| compound | space group | case | theory | remark | result |
|---|---|---|---|---|---|
| Ga₂NAs | Pm | phosphorus substituting for nitrogen (site 3 of 3), 1 of 6 replaced | SCAN+rVV10 | doubtful: it includes the strain energy of another functional's geometry | substitution energy -0.60 eV |
| intermetallic ZrIrIn₅ | P4/mmm | neutral vacant indium site (12-fold site), 28-atom simulation cell | r2SCAN-L | - | density of states within about 0.4 eV of the Fermi level 0.399 states/eV per atom |
| W₂As₃ (tungsten arsenide) | C2/m | cobalt substituting for tungsten (6-fold site), 1 of 12 replaced | r2SCAN+rVV10 | doubtful: it includes the strain energy of another functional's geometry | substitution energy 0.57 eV |
| AuAg | Pmma | (001) surface, 15.0 Å film | r2SCAN+rVV10+SOC | doubtful | density of states within about 0.2 eV of the Fermi level 0.272 states/eV per atom |
| Sr₄BiP₂ (strontium bismuth phosphide) | I4̄2d | - | DFT (r2SCAN) | - | lattice constant a 9.627 Å; lattice constant c 9.506 Å |
| Ca₅H₅BrCl₉ | P1 | two widely spaced dopants | HISS+SOC | - | theoretical widest gap near the Fermi level 7.659 eV; theoretical gap between filled and empty levels 7.659 eV |
| Cu₂CaGeS₄ | I4̄2m | (1 0 0) surface, slab thickness = 5.8 Å | DFT (r2SCAN) | - | surface energy 0.67 J/m2 |
| intermetallic MgPtPdAl | F4̄3m | - | DFT (PBEsol) | - | formation energy -0.89 eV/atom |